Computed values

[RPBE] interstitial F at the coincidence interface of B20 CoSi(001) with TiN(001), area per solute 0.77 nm², supercell with 4:9 surface cells, rotation angle 0°, in-plane strains in TiN of -2.4% and -2.4% (remark: not checked against measurements; an idealized interface, with no sites tried inside the TiN; the interface was relaxed in a higher electronic state): segregation energy of the most favorable segregation site, with respect to an interstitial site in bulk CoSi (negative for binding) = -4.41 eV